Calculated properties

With r²SCAN+rVV10, we obtain for a t-HfO2 (112) slab in vacuum (P42/nmc, 8 cation layers) (3.6 × 3.6 × 5.2 Å cell setting, each surface with 1 × (2 N in place of 3 O) per 36 Å² cell) (remark: not checked against measurements; the film left that phase as it relaxed, and what it became depends on the search) a mean cation q_Bader (cation layer 1 from the higher-E_vac face) of 2.46 e, a mean cation q_Bader (cation layer 2 from the higher-E_vac face) of 2.57 e, a mean cation q_Bader (cation layer 3 from the higher-E_vac face) of 2.64 e, a mean cation q_Bader (cation layer 4 from the higher-E_vac face) of 2.67 e, a mean cation q_Bader (cation layer 5 from the higher-E_vac face) of 2.66 e and a mean cation q_Bader (cation layer 6 from the higher-E_vac face) of 2.64 e.
Calculations on an m-ZrO2 (-111) slab in vacuum (P21/c, 5 cation layers) (each surface carrying 4 added H2O per 44 Å²) with r²SCAN+rVV10 (remark: not checked against measurements) yield an avg. cation Bader charge, cation layer no. 1 from surface, avg. of both faces of 2.68 e, an avg. cation Bader charge, cation layer no. 2 from surface, avg. of both faces of 2.67 e and an avg. cation Bader charge, cation layer no. 3 from surface, avg. of both faces of 2.68 e.
With r²SCAN+rVV10, we obtain for a self-standing TiO2(100) film of 6 cationic layers derived from the bulk brookite structure (indexed with a = 9.2 Å, b = 5.4 Å, c = 5.1 Å, no adsorbates) (remark: not checked against measurements) an avg. cation Bader charge, cation layer no. 1 from surface, avg. of both faces of 2.24 e, an avg. cation Bader charge, cation layer no. 2 from surface, avg. of both faces of 2.35 e and an avg. cation Bader charge, cation layer no. 3 from surface, avg. of both faces of 2.35 e.
Calculations on free-standing GeO2 in the rutile structure (P42/mnm, (101) slab, thickness = 6 cation layers) (2 adsorbed HCl per face in a 2×1 cell (46 Å²)) with r²SCAN+rVV10 (remark: not checked against measurements) yield an avg. cation Bader charge, cation layer no. 1 from surface, avg. of both faces of 2.48 e, an avg. cation Bader charge, cation layer no. 2 from surface, avg. of both faces of 2.59 e and an avg. cation Bader charge, cation layer no. 3 from surface, avg. of both faces of 2.59 e.
With r²SCAN+rVV10, we obtain for a t-Hf0.5Zr0.5O2 (001) slab in vacuum (P42/nmc, 6 cation layers) (indexed with a = 3.6 Å, b = 3.6 Å, c = 5.2 Å, alternating Hf/Zr layers, coverage of 3 H2O per 26 Å² surface cell on each side) (remark: not checked against measurements; the film left that phase as it relaxed, and what it became depends on the search) an avg. cation Bader charge, cation layer no. 1 from surface, avg. of both faces of 2.69 e, an avg. cation Bader charge, cation layer no. 2 from surface, avg. of both faces of 2.67 e and an avg. cation Bader charge, cation layer no. 3 from surface, avg. of both faces of 2.67 e.
With r²SCAN+rVV10, we obtain for free-standing wz-ZnO(11-20) (bulk space group P6_3mc, thickness of 10 cation layers) (εxx = εyy = +2%, clean slab) (remark: not checked against measurements) an avg. cation Bader charge, cation layer no. 1 from surface, avg. of both faces of 1.22 e, an avg. cation Bader charge, cation layer no. 2 from surface, avg. of both faces of 1.27 e, an avg. cation Bader charge, cation layer no. 3 from surface, avg. of both faces of 1.26 e, an avg. cation Bader charge, cation layer no. 4 from surface, avg. of both faces of 1.26 e and an avg. cation Bader charge, cation layer no. 5 from surface, avg. of both faces of 1.26 e.
With r²SCAN+rVV10, we obtain for free-standing SnO2 in the rutile structure (P42/mnm, (100) slab, thickness = 10 cation layers) (clean surface) (remark: not checked against measurements) an avg. cation Bader charge, cation layer no. 1 from surface, avg. of both faces of 2.45 e, an avg. cation Bader charge, cation layer no. 2 from surface, avg. of both faces of 2.59 e, an avg. cation Bader charge, cation layer no. 3 from surface, avg. of both faces of 2.60 e, an avg. cation Bader charge, cation layer no. 4 from surface, avg. of both faces of 2.60 e and an avg. cation Bader charge, cation layer no. 5 from surface, avg. of both faces of 2.60 e.